When scandium monosilicide/aluminum antimonide (110) is calculated with r²SCAN with HSE06 band edges (remark: this method failed a lab check: a barrier's change between two contacts on one III–V crystal; this method failed a lab check: a barrier's change between two nitrides or other such compounds on Si or Ge), the electron barrier is 0.775 eV and the hole barrier is 0.797 eV. When strontium titanate (100) (Pm3̄m) with a V₃B₄(001) (Immm) overlayer is calculated with r²SCAN+rVV10 with HSE06 band edges (remark: this method failed a lab check: a barrier's change between two metals on one substrate), the electron barrier is 0.245 eV and the hole barrier is 3.09 eV. We ran r²SCAN+rVV10 on iron(110) in contact with TaN-terminated ε-TaN-type tantalum nitride (0001) and found that its work of separation is 3.25 J/m², its work of adhesion (at most twice the metal's surface energy) is 3.25 J/m², its contact angle is 81.7 degrees and its spacing is 1.82 Å. When Pm-3m SrTiO3(110) on R-3m KErS2(10-14) is calculated with r²SCAN+rVV10 with HSE06 band edges (remark: 4f levels left out), the valence offset (film less substrate) is -2.04 eV and the conduction offset (film less substrate) is -1.91 eV. When P-3m1 CaI2(0001) on I4/m Ga2Te5(101), fit 2 is calculated with r²SCAN+rVV10 with HSE06 band edges, the valence offset (film less substrate) is -1.51 eV and the conduction offset (film less substrate) is 1.27 eV. We ran r²SCAN+rVV10 with HSE06 band edges on the barium fluoride (110) (Fm3̄m)/tin dioxide (110) (P4₂/mnm) heterojunction and found that its valence offset (film less substrate) is -2.21 eV and its conduction offset (film less substrate) is 3.77 eV. We ran r²SCAN+rVV10 on an erbium(0001) (P6₃/mmc)/thulium(0001) (P6₃/mmc) junction and found that its work of separation is 2.75 J/m², its shortest distance across is 3.44 Å and its contact potential is -0.0121 eV. When F-43m BeSe(110) on F-43m CdTe(110) is calculated with r²SCAN+rVV10, the work of separation is 0.196 J/m², the shortest distance across is 2.56 Å and the interface dipole is 0.305 eV. We ran r²SCAN+rVV10 with HSE06 band edges on the lithium fluoride (100) (Fm3̄m)/neodymium oxychloride (001) (P4/nmm) heterojunction (remark: 4f levels left out) and found that its valence offset (film less substrate) is -1.56 eV and its conduction offset (film less substrate) is 4.35 eV. When the yttrium nitride (100) (Fm3̄m)/ScAlN₂(110) (Pmc2₁) [wurtzite (10-10)] heterojunction, lattice match 3 is calculated with r²SCAN+rVV10 with HSE06 band edges, the valence offset (film less substrate) is 1.30 eV and the conduction offset (film less substrate) is -1.85 eV. When a barium stannate (110) (Pm3̄m)/silver aluminate (101̄0) (P6₃/mmc) junction is calculated with r²SCAN+rVV10, the work of separation is 0.920 J/m², the shortest distance across is 1.97 Å and the interface dipole is -0.758 eV. When a tantalum disulfide (0001) (P6₃/mmc)/platinum(111) (Fm3̄m) junction is calculated with r²SCAN+rVV10, the work of separation is 1.58 J/m², the shortest distance across is 2.26 Å and the contact potential is 0.282 eV.